| formula | symmetry | system | theory | remark | result |
|---|---|---|---|---|---|
| clean (111)-oriented Cu$_2$O surface | - | C atom (in C2H6Ga; bonded to 3 H and Ga; one of 2 alike) of reacted GaMe3 (split into C2H6Ga (on O) and CH3O (with O from the slab, with no bond to the surface)), coverage 0.81 per nm² | r²SCAN+rVV10 | another termination may be more stable; the surface is metastable, as it has a lower form; includes a rearrangement of the slab; other products may be lower | carbon–hydrogen bond length 1.09 Å; carbon–gallium bond length 1.96 Å; height above the topmost non-hydrogen atom of the adsorbate-free surface 2.4 Å |
| amorphous indium gallium zinc oxide with an atomic ratio of In:Ga:Zn = 1:3:2 | - | O atom (bonded to 2 In, 1 Ga and 1 Zn; 2.91 Å from the defect) at interstitial H (charge -1; as a hydroxyl; nearest metals Zn at 2.3 Å, Zn at 2.4 Å, Ga at 2.6 Å, In at 2.6 Å and In at 3.0 Å) | HSE06 on r²SCAN geometries | such values missed their lab check; a learned potential made the glass; metals trap two of the electrons, and in HSE06 such forms are almost never as stable as charge +1 | ¹⁷O quadrupole coupling C_Q (eQV_zz/h) 2.71 MHz |
| gas-phase reaction WF6 + Si(OH)3(Si(OH)3) → W(Si(OH)3)F5 + SiF(OH)3 | - | second reactant: a molecular model of an oxygen vacancy, which is an Si-Si bond; surface modeled: silica | PW6B95-D3(BJ) on a saddle from the learned potential OrbMol-v2 | not checked against measurements; DFT didn't confirm this saddle | electronic energy of the singlet transition state relative to the separated reactants 96.3 kJ mol⁻¹ |
| beta-Ga2O3 | C2/m | Ca on Ga's site next to Cl on O's site, in its lowest form at each charge | HSEsol | not checked against measurements | (1+/0) charge transition level above the VBM 0.40 eV; pressure coefficient of the (+1/0) transition level relative to the valence band maximum -8 meV/GPa; rate of change with pressure of E$_C$ − E$_T$ for the (+1/0) level 53 meV/GPa |
| ZrO$_2$:Y,Cl (antipolar Pbca, Y = 3.12% of cations, Cl = 1.56% of anions) | - | stress-free, one quasi-random Zr31YO63Cl cell | DFT (r2SCAN) | not checked against measurements | E − E_Pca2_1 -12.1 meV per formula unit |
| bare CoSi2(111), ending in a Si-Co-Si trilayer | - | ordered monolayer of the carboxylic acid C11H5F17O2 (R-COOH → RCOO* + ½ H2, R = 1H,1H,2H,2H-perfluorodecyl), 2.34 molecules per nm², 2 per cell | BEEF-vdW on rev-vdW-DF2 geometries | this kind of calculation missed its lab check; such changes were mostly too negative | overlayer-induced change in work function ΔW -1.04 eV |
| otherwise H-covered Si(110) | - | band of the Si-H stretch of SiH bonded to three Si (mixed with the As-H stretch of AsH2 bonded to Si; 3 modes per cell) at the reacting site after the step AsH3(g) → AsH2* + H* (at two bonded surface atoms (bare Si and bare Si)), 1.3 nm² cell | rev-vdW-DF2 | not checked against measurements; the product may have lower forms | out-of-plane IR intensity per cell 22 km/mol |
| amorphous indium gallium zinc oxide with an atomic ratio of In:Ga:Zn = 2:1:3 | - | In atom (with a share of the trapped electrons; neighbours O at 2.15, 2.19, 2.24 and 2.24 Å; nearest metal Ga at 2.66 Å; 4.97 Å from the defect) at interstitial H (charge -1; as a hydroxyl; nearest metals Zn at 2.4 Å, Ga at 2.4 Å, In at 2.6 Å, In at 2.8 Å and Zn at 3.0 Å) | LAK on r²SCAN geometries | such values missed their lab check, which had only other elements; a learned potential made the glass; metals trap two of the electrons, and in HSE06 such forms are almost never as stable as charge +1; the sign means little, as η is near 1 | indium-115 quadrupolar coupling C_Q 244 MHz; EFG asymmetry parameter η 0.99 |
| a-InZnO (In:Zn = 1:1) | - | Zn atom (bonded to 4 O; 3.39 Å from the defect) at an O vacancy (charge +2; the missing O was bonded to 1 In and 2 Zn; nearest metals Zn at 2.0 Å, In at 2.1 Å, Zn at 2.4 Å, Zn at 3.4 Å and Zn at 3.4 Å) | DFT (r2SCAN) | such values missed their lab check; a learned potential made the glass; includes a lasting rearrangement of the glass | C_Q (e²qQ/h) of ⁶⁷Zn 32.6 MHz; EFG asymmetry parameter η 0.75 |
| gas-phase dissociative ionization e⁻ + FeCpEt(CO)2 → FeEt(CO)2 + Cp⁺ + 2 e⁻ | - | - | r²SCAN-D4//ωB97X-D3(BJ) | not checked against measurements | thermochemical threshold E$_{th}$(0 K) 11.40 eV |
| cubic zinc-blende GaN with 25% of the cations substituted by Be and 25% by Ge | - | stress-free, one quasi-random Ga24Be12Ge12N48 cell | DFT-PBEsol | the same calculation in HSE06 missed its lab check | calculated electronic band gap (counting any defect levels) 2.0 eV |
| SiO$_2$ on Si$_{0.75}$Ge$_{0.25}$(001) biaxially strained to the Si lattice constant | - | O atom (bonded to 2 Si at 1.62 to 1.71 Å with an angle of 167°; 3.8 Å from the defect's centre; 0.1 Å into the amorphous SiO2 from the interface) at a Si vacancy (charge -1; spin moment 1 μB; 3.4 Å into the Si0.75Ge0.25 from the interface) in a stack | PBEsol ΔSCF on HSE06 geometries | atoms' shifts narrowly missed their lab check; one small model of the interface; the alloy is an ordered stand-in; atoms move off their sites; a bond of the stack has broken; the defect has rebonded away from its first site | initial-state part of the defect-induced O 1s BE shift (same atom, with vs. without the defect) -0.20 eV; O 1s ΔBE, final-state part (with defect minus without, same atom) -0.50 eV |
| a-GaZnO (Ga:Zn = 5:1) | - | Ga atom (bonded to 5 O; 3.85 Å from the defect) at an O vacancy (charge 0; the missing O was bonded to 3 Ga; nearest metals Ga at 1.5 Å, Ga at 1.7 Å, Ga at 2.9 Å, Ga at 3.0 Å and Zn at 3.5 Å) | DFT (r2SCAN) | not checked against measurements; a learned potential made the glass; with the core hole its sign may differ | initial-state contribution to the Ga 1s binding energy shift from the average over Ga atoms in the defect-free film -0.01 eV; defect-induced initial-state shift in the Ga 1s binding energy of the same atom -0.07 eV |
| amorphous indium gallium zinc oxide with an atomic ratio of In:Ga:Zn = 2:3:1 | - | O atom (bonded to 2 In and 2 Zn; 2.85 Å from the defect) at an O vacancy with one H 6.0 Å away (charge -1; as H on metal; the missing O was bonded to 1 In and 2 Ga; the metals nearest to the vacant site are In at 2.0 Å, Zn at 2.3 Å, Ga at 2.5 Å, Ga at 3.0 Å and In at 3.1 Å) | DFT (r2SCAN) | such values missed their lab check; a learned potential made the glass; it may ionize in a larger cell; metals trap two of the electrons, and in HSE06 such forms are almost never as stable as charge +1 | ¹⁷O quadrupole coupling C_Q (eQV_zz/h) 0.68 MHz; EFG asymmetry parameter η 0.27 |
| Pt$_2$Al$_3$ | P$\bar{3}$m1 | freestanding NW (wire axis ∥ [2$\bar{1}$$\bar{1}$0], D = 0.76 nm), 12 atoms per repeat, as Al7Pt5 | RPBE on rescaled r²SCAN geometries | not checked against measurements | excess energy with respect to bulk at 0 K with metallic platinum as the reference for surplus atoms 0.845 eV per atom; surface energy per nominal area at 0 K (excess atoms referenced to Pt metal) 1.57 J/m2 |
| As-for-Mo substitution in a freestanding 2H-phase MoS$_2$ monolayer | - | - | hybrid DFT (HSE06) | such sites, shapes and spins missed their lab check | total spin moment, charge state -1 0.0 μ_B; nearest-neighbour As–S distance in charge state -1 2.41 Å; Bader charge on As (q = -1) 1.12 e; total spin moment, charge state -2 1 μ_B; nearest-neighbour As–S distance in charge state -2 2.45 Å; Bader charge on As (q = -2) 1.07 e |
| adsorbed Al(CH3)Cl2 splitting into adsorbed AlCl2 and CH3 on the η2-CuAl(001) slab (Al/Cu-terminated, axes b < c < a) | - | - | rev-vdW-DF2 | - | Al-C bond length in the transition state (breaking bond) 2.77 Å; imaginary frequency of the transition state (magnitude, rigid slab) 58 cm⁻¹; Q$_{ads}$^TS (Bader, net) -0.54 e; zero-point energy correction to the forward activation energy -0.02 eV |
| As_Al substitutional defect near the Al$_2$O$_3$/In$_{0.5}$Ga$_{0.5}$As(001) interface (cation-terminated In$_{0.5}$Ga$_{0.5}$As face) | - | 1.5 Å into the amorphous Al2O3 from interface 1, the upper cation-terminated (001) face of In0.5Ga0.5As against Al2O3, at a site bonded to 4 O | hybrid DFT (HSE06) | one site in one model; one charge is only metastable; includes a wider rearrangement of the stack; not converged with the cell's size; this method missed its lab check; includes rebonding | ΔQ (0/-2) 9.3 amu^½ Å |
| TiF$_3$* → TiF$_2$* + F* on the Si/Ti-terminated C54-TiSi$_2$(131) surface (lattice parameters a < b < c) | - | - | harmonic transition-state theory on r²SCAN+rVV10//rev-vdW-DF2 | the same calculation in rev-vdW-DF2 missed its lab check on barriers | log10 of the rate constant of the forward reaction in s⁻¹ at 200 °C 0.3; log10 of the rate constant of the forward reaction in s⁻¹ at 300 °C 2.5; log10 of the rate constant of the forward reaction in s⁻¹ at 400 °C 4.0; base-10 logarithm of the per-site reverse rate constant in s⁻¹ at 300 °C and unit coverages 2.8 |
| ordered Hf$_{0.5}$Zr$_{0.5}$O$_2$ | Pc | V$_{O}$-H$_{i}$ associate, on the O site with 2 Hf + 1 Zr neighbours at a mean 2.11 Å, net spin 1 μB at charge +2 and 0 μB at charge +1, in a metastable form at charge +1 | DD-r²SCAN | one charge is never the lowest (negative U); the pair isn't bound at some charges | ΔQ (+2/+1) 2.89 amu^½ Å; largest shift in atomic position between the relaxed +2 and +1 charge states 0.13 Å |
| P substituting for Ru at the coincidence interface of RuAl(110) with Ta-terminated WC-type TaN(0001) | - | substituting on the most open Ru site, one solute atom per 1.51 nm², matched at 6:10 surface cells, rotated by 24.7°, TaN strained by 1.6% and -0.5% | DFT (r2SCAN) | not checked against measurements; an idealized interface, with no sites tried inside the TaN; a lower, rearranged form isn't counted | bulk-to-segregation-site energy difference for the solute, substitutional in bulk RuAl as reference (negative = exothermic segregation) -0.79 eV |
| m-hafnia | - | Sc$_{Hf}$-V$_{O}$ associate, on the O site with 3 Hf neighbours at a mean 2.08 Å, net spin 1 μB at charge +2 and 0 μB at charge +1 | hybrid DFT (HSE06) | the host also self-traps holes; from an extrapolated curve; such barriers missed their lab check, and real ones can be far lower | hole capture barrier E$_b$ (classical, CCD, initial charge state q = +1) 0.19 eV; hole capture barrier from Marcus theory (initial charge state +1) 0.21 eV |
| BAs (boron arsenide) | F$\bar{4}$3m | Li in an interstitial site at the coherent twin boundary with (111) twin plane, a rotation twin, charge +1 | r²SCAN (VASP) | - | lithium Bader net charge at the most energetically favourable site within the fault 0.8 e; minimum Li–B separation for the most stable site within the fault 2.119 Å; Bader charge on Li in the bulk-like region far from the fault 0.8 e; shortest Li–B bond length far from the fault 2.117 Å |
| monoclinic arsenic tritelluride | - | Co$_{As}$ center, on the 4i site with 6 Te neighbours at a mean 2.88 Å, in the growth that favours it most, with chemical potentials relative to the elements of -1.19 eV for Co and -0.02 eV for As | r²SCAN+rVV10 with HSE06 band edges | the defect may not keep this charge in a larger cell; not checked against measurements | ΔE$_f$(q = -2) with the Fermi energy at the VBM 2.79 eV |
| reactant complex of the gas-phase protolysis Rh(C2H4)2Cp + HBr → Rh(C2H4)2Br + CpH | - | singlet | ωB97X-D3(BJ) | - | r_Rh–C (bond cleaved in the reaction) 2.21 Å; Mayer bond order for the rhodium–carbon bond that undergoes cleavage in the reaction 1.91; r_H–Br (bond cleaved in the reaction) 1.45 Å; Mayer bond order for the hydrogen–bromine bond that undergoes cleavage in the reaction 0.88; r(Rh–Br) for the bond made in the reaction 3.90 Å; Rh-Br Mayer bond order (bond formed by the reaction) 0.05 |
| a-InGaO (In:Ga = 3:1) | - | Ga atom (bonded to 5 O; to 6 O without the defect; 2.17 Å from the defect) at an O vacancy holding one H (charge +1; as H on metal; the missing O was bonded to 3 In and 1 Ga; nearest metals In at 2.1 Å, Ga at 2.2 Å, In at 2.2 Å, In at 2.5 Å and In at 3.4 Å) | LAK on r²SCAN geometries | such values missed their lab check; a learned potential made the glass | gallium-71 quadrupolar coupling C_Q -16.6 MHz |
| a-Si$_3$N$_4$ surface model with 4.3 NH$_2$ sites and 4.3 NH sites per nm² | - | etch step (*N)SiF3 + HF(g) → *NH + SiF4(g) (HF breaking the last Si-N back bond, with a neighbouring group of the surface as the proton's relay; once the site has reacted with 2 HF; the site also has a dative bond to *NH2), at the Si that starts bonded to F at 1.61, F at 1.61, F at 1.63, N at 1.73 and N at 2.15 Å, whose 1.73 Å bond breaks, 1.16 nm² cell | HSE06-D3(BJ)//r²SCAN+rVV10 | r2SCAN+rVV10 missed its lab check on barriers; a barrierless path may exist; a lower path may exist; its edge-sharing tetrahedra may be unusually reactive; one patch of a glass that a learned potential made; one site of one small amorphous model; the saddle covers only part of the step; the surface is metastable, as it has a lower form | E(TS) − E(adsorbed reactants) 2.50 eV; transition-state energy minus the sum of the isolated reactant energies 1.66 eV; activation energy E$_a$ of the reverse reaction from an intermediate 2.81 eV |
| initially bare Pd(111), after adsorbing 11.4 O per nm² | - | reaction O(g) → O(surface), 0.79 nm² cell | rev-vdW-DF2//r²SCAN+rVV10 | r2SCAN+rVV10 missed its lab check; a rebuilt layer, which a real surface needn't reach; its electronic state is in doubt; r2SCAN+rVV10's magnetism here may be an artefact | mean ΔE$_{rxn}$ from zero up to this coverage -3.99 eV |
| polar Pca2₁ phase of HfO$_2$ with 3.12 cat.% Si and 3.12 cat.% Ti | - | stress-free, one quasi-random Hf30SiTiO64 cell, uniform polarization reversal through the tetragonal structure | DFT-PBEsol | not checked against measurements; the tetragonal structure is distorted | ΔE$_{sw}$ (switching barrier) 49.8 meV per formula unit; energy of the switched state relative to the initial state, with the dopant sites unchanged 5.5 meV per formula unit; P$_{sp}$ (half the switching charge along c) 50.1 μC/cm² |
| 2-atom Nb cluster on θ-TaN(0001) terminated by one monolayer of NH in the next N positions | - | unreacted with the surface | RPBE | the same calculation in r2SCAN+rVV10 missed its lab check; rests on an intact structure that is metastable against reacting with the surface; an idealized termination | flat-lying to heaped or upright conversion energy 1.63 eV |
| Mg adatom on a free-standing 1H-MoTe$_2$ monolayer with a V_Te2 column vacancy (top and bottom Te of the same column missing) | - | - | HSE06+rVV10 on r²SCAN+rVV10 geometries | the same calculation in r2SCAN+rVV10 missed its lab check; at its deepest site the atom has taken the place of one Mo, which it pushed off | adsorption energy at the most stable site, relative to the isolated atom (positive = bound) 2.23 eV; energy of the lowest-energy site referenced to the adatom on the pristine sheet -1.85 eV |
| RuF5* on Al-terminated RuAl(100) precovered with 14.9 Al*/nm² | - | 1.07 nm² of surface per periodic cell | r²SCAN+rVV10//rev-vdW-DF2 | the same calculation in rev-vdW-DF2 missed its lab check on clean surfaces; the surface itself rearranges; it may split as it lands; the layer is metastable | adsorption energy E$_{ads}$ (negative = bound) -7.96 eV; adsorption energy penalty vs. the clean surface (positive = weaker binding) 1.25 eV |